r2SCAN predicts that a substitutional magnesium defect (Mg_In) near the interface of bixbyite In₂O₃(001) capped with amorphous Al₂O₃ (3.8 Å past interface 1 into the bixbyite In₂O₃) (remark: one site in one model; shallow levels aren't counted) has a stable charge with the Fermi level at the VBM of bixbyite In2O3 of 1 e and a stable charge with the Fermi level at the CBM of bixbyite In2O3 of -1 e.